{"formula": "the gas-phase silylation Ir(CH2CHCHCH2)Cp + SiH4 → Ir(CH2CHCHCH2)(SiH3) + CpH", "xc": "PW6B95-D3(BJ)//ωB97X-D3(BJ)", "remark": "not checked against measurements", "relative enthalpy ΔH of the singlet TS in step 1 of 2 at 298 K (separated reactants as zero) [kJ/mol]": 107.2}
{"formula": "the gas-phase reaction TaCl4(dmae) → TaCl4 + dmae", "case": "dmae: 2-dimethylaminoethoxo", "xc": "r2SCAN-D4//PBE0-D3(BJ)", "remark": "not checked against measurements", "ΔH_diss(298 K) of the bond [kJ/mol]": 433.9}
{"formula": "the gas-phase dissociative electron attachment e⁻ + ZrCl3(NEtMe) → ZrCl3⁻ + NEtMe", "xc": "r2SCAN-D4//ωB97X-D3(BJ)", "remark": "not checked against measurements; a ground state's spin is unsure", "thermochemical threshold at 0 K [eV]": 2.42}
{"formula": "a-Al2O3 with Pt(111) top and bottom electrodes", "case": "model's 8 Pt atoms bonded to nine Pt and one Al in the electrode in a stack", "xc": "PBEsol on r2SCAN geometries", "remark": "atoms' shifts narrowly missed their lab check; one small model of the interface", "average initial-state Pt 4f core-electron binding energy shift (ΔCEBE) from the mean line in the electrode interior [eV]": -0.34, "minimum initial-state ΔEB(Pt 4f) relative to the mean EB inside the electrode [eV]": -0.43, "maximum initial-state Pt 4f core-level shift relative to the mean line inside the electrode [eV]": -0.28}
{"formula": "alpha-quartz SiO2", "sg": "P3221", "case": "Al on Si's site next to S on O's site, charge +1, atom: S with 1 O at 1.79 Å and 1 Si at 2.18 Å, part of the defect", "xc": "HSE06 ΔSCF on r2SCAN geometries", "remark": "such values missed their lab check, which had only other elements", "S 2p XPS chemical shift vs. S on the O site (q = 0) [eV]": 2.96}
{"formula": "CH3CH(a) → CH3(a) + CH(a), Al3Sc(111), Al/Sc termination", "xc": "r2SCAN+rVV10//rev-vdW-DF2", "remark": "the same calculation in rev-vdW-DF2 missed its lab check", "activation energy (Ea) relative to the adsorbed reactant state [eV]": 1.99}
{"formula": "isolated neutral Ni–Ni atom pair", "case": "zero of energy at infinitely separated atoms, lowest electronic state obtained", "xc": "scalar-relativistic LDA", "remark": "not checked against measurements", "interatomic potential at 2 Å [eV]": -3.769}
{"formula": "rutile GeO2", "case": "V_Ge defect, charge -1, spin 1/2, about Cs symmetry, nucleus: Ge with 6 O at 1.85 to 1.93 Å, 2.7 Å from the atom with the most spin", "xc": "DD-PBE0 on HSE06 geometries", "remark": "the state is in doubt; the isotropic part lacks core polarization", "isotropic ⁷³Ge hyperfine constant [MHz]": 4.86, "⁷³Ge anisotropic hf coupling A_aniso (A∥ = A_iso + 2A_aniso) [MHz]": 0.11}
{"formula": "bilayer-stepped 4H-SiC(000-1), otherwise H-saturated", "case": "reaction AlCl3(g) → AlCl2* + Cl* (dissociative adsorption; AlCl2 goes to the Si atom and Cl to the C atom) at an atom of a step's edge and a top atom bonded to it (bare Si and bare C), slab model with a 2.62 nm² lateral cell", "xc": "r2SCAN+rVV10", "remark": "not checked against measurements", "adsorption energy of the reactant before it reacts (negative values mean binding) [eV]": -3.32, "reaction energy from separated reactants to product [eV]": -0.98}
{"formula": "gaseous InMe2I", "case": "name: iododimethylindium", "xc": "CCSD(T)//ωB97X-D3(BJ)", "remark": "not checked against measurements; probably a little low, as the bonds to iodine come out too short", "negative-ion vertical detachment energy [eV]": 1.81}
{"formula": "gaseous SnHF", "case": "name: fluorohydridotin", "xc": "ωB97M-V//ωB97X-D3(BJ)", "multiplicity of the electronic ground state": 1}
{"formula": "single Ru adatom on one layer of pseudomorphic Zn on Cu(100)", "xc": "r2SCAN+rVV10", "remark": "the adatom is metastable, as it's lower once it enters or rearranges the surface; the adatom is partly embedded, or the surface buckles under it; probably depends on the cell's size; functionals disagree on its spin; the added element's arrangement is assumed", "energy change for site exchange with a surface atom [eV]": -1.052}
{"formula": "amorphous mixed oxide of indium, gallium and zinc in the atomic proportions 2:1:1", "case": "In atom (bonded to 4 O; to 5 O without the defect; 2.68 Å from the defect) at an O vacancy holding one H (charge +1; as H on metal; the missing O was bonded to 4 In; nearest metals In at 2.0 Å, In at 2.3 Å, In at 2.5 Å, In at 2.7 Å and In at 3.6 Å)", "xc": "LAK on r2SCAN geometries", "remark": "such values missed their lab check, which had only other elements; a learned potential made the glass", "¹¹⁵In NMR quadrupolar coupling parameter C_Q [MHz]": -265}
{"formula": "C adatom on a freestanding 1T-phase HfS2 monolayer", "xc": "HSE06", "preferred charge state when the Fermi level lies at the middle of the band gap [e]": 0.00, "maximum stable charge state [e]": 2, "minimum stable charge state [e]": 0.00}
{"formula": "MgF2 bulk", "sg": "P42/mnm", "case": "etch reaction MgF2(s) + 2 HCOOH(g) → Mg(HCOO)2(g) + 2 HF(g)", "xc": "r2SCAN+rVV10", "overall reaction energy, normalized per atom removed [eV]": 3.48}
{"formula": "rearranged model of F-containing a-Al2O3 with HF adsorbed at an areal density of 3.6 nm⁻²", "case": "removal of one surface atom as AlF3(g), periodic surface cell, 1.11 nm² in area", "xc": "RPBE//r2SCAN+rVV10", "remark": "not checked against measurements; a rebuilt layer, which a real surface needn't reach; an upper bound; one patch of a glass that a learned potential made", "lowest-energy removal cost among the sites examined, any ligands taken off the surface [eV]": 2.28}